DFT results

TiMoCo$_6$ in P$\bar{6}$m2, biaxially strained by -2% in the (0001) plane
functional: SCAN
density of states within about 0.2 eV of the Fermi level: 0.710 states/eV per atom

K2TaAlO6 in Fm-3m
functional: DFT-PBEsol
density of states within about 0.2 eV of the Fermi level: 0.601 states/eV per atom

CoRuCuAl$_2$ in P4mm, +1.8% [001]/[100] shear strain
functional: SCAN+rVV10
density of states within about 0.2 eV of the Fermi level: 0.655 states/eV per atom

MnNi$_3$Te$_2$Se$_2$ in Cmm2
functional: DFT (LDA)
density of states within about 0.2 eV of the Fermi level: 0.597 states/eV per atom

Zr$_2$VSSe$_5$ in P3m1
functional: DFT (LDA)
density of states within about 0.2 eV of the Fermi level: 0.437 states/eV per atom
spin polarisation near the Fermi level: 74.03 %
largest spin moment on one atom: 1.294 μB

In$_2$AlP$_3$ in C2/m, biaxially strained by +0.75% in the (001) plane
functional: DFT-HSE06
density of states within about 0.2 eV of the Fermi level: 0.259 states/eV per atom

WAlO$_4$ in Cmmm, biaxially strained by +0.75% in the (001) plane
functional: DFT-PBEsol
density of states within about 0.2 eV of the Fermi level: 0.221 states/eV per atom
energy relative to the unstrained cell: 1.777 meV/atom
mean in-plane stress, positive in tension: 3.760 GPa

Ta$_3$MoN$_2$ in P3m1, biaxially strained by -3% in the (0001) plane
functional: DFT-PBEsol
density of states within about 0.2 eV of the Fermi level: 0.473 states/eV per atom
energy relative to the unstrained cell: 21.74 meV/atom
mean in-plane stress, positive in tension: -9.192 GPa

HgPb4Se4Te in I4mm
functional: DFT-r2SCAN
density of states within about 0.2 eV of the Fermi level: 0.061 states/eV per atom

WMo$_2$Ni in R$\bar{3}$m
functional: DFT-PBEsol
density of states within about 0.2 eV of the Fermi level: 0.928 states/eV per atom
mean Fermi velocity: 4.296 10⁵ m/s

Ni$_3$AuZn in C2/c
functional: DFT-r2SCAN
density of states within about 0.2 eV of the Fermi level: 1.168 states/eV per atom

Fe$_2$Pd$_3$Ni$_3$ in Pm, biaxially strained by +1.5% in the (001) plane, cell otherwise fixed
functional: DFT-PBEsol
density of states within about 0.2 eV of the Fermi level: 1.082 states/eV per atom
spin polarisation near the Fermi level: -66.59 %
largest spin moment on one atom: 2.799 μB
mean in-plane stress, positive in tension: 6.518 GPa